Computed values

| Crystal | Space group | Case | Method | Remark | Mean electron mass [m_e] | expt. |
|---|---|---|---|---|---|---|
| C<sub>4</sub>H<sub>4</sub>Cl<sub>2</sub> | P-1, no. 2 | pressure: 6 GPa | r²SCAN+D3(BJ) | - | 0.71 | - |
| RbKTiCl<sub>6</sub> | I-4, no. 82 | lattice fixed to that of RbKZrCl<sub>6</sub> | r2SCAN meta-GGA | doubtful | 3.25 | - |
| CaNaAuGeS<sub>4</sub> | C2, no. 5 | - | DFT (PBEsol) | doubtful | 0.59 | - |
| MgGeIn<sub>2</sub>Sb<sub>2</sub>O<sub>8</sub> | Cm, no. 8 | - | r2SCAN meta-GGA | doubtful | 1.12 | - |
| LiLuPdGe | F-43m, no. 216 | - | HSE06 hybrid DFT | - | 0.28 | - |
| SiC | P3m1 | +1% uniaxial strain along [1-100] | PBEsol+D3(BJ) | - | 0.35 | unstrained SiC (α, P63mc): electron mass 0.6 m_e (averaged effective mass) |
| silver gallium diselenide | Ibam, no. 72 | - | HSE06 hybrid DFT | doubtful: it relaxed to a cell whose proportions differ from the given one's by over 8% | 0.21 | - |
| LiLa2RuO6 | P21/c | +1.2% biaxial strain in the (001) plane | DFT (PBEsol) | doubtful: the gap is so narrow that the bands may be inverted | 1.38 | - |
| LiLuNiPb | F-43m | +1.5% biaxial strain in the (001) plane | DFT (PBEsol) | doubtful: the gap is so narrow that the bands may be inverted | 0.67 | - |
| C<sub>2</sub>Cl<sub>4</sub>N<sub>3</sub>Sb | Cmcm, no. 63 | - | r2SCAN meta-GGA | - | 0.83 | - |
| BaFeSO<sub>6</sub> | P312, no. 149 | - | r2SCAN meta-GGA | doubtful | 3.30 | - |
| hexagonal gallium monosulfide | - | uniaxial strain ∥ [11-20]: +1.5% | rev-vdW-DF2 | - | 0.18 | - |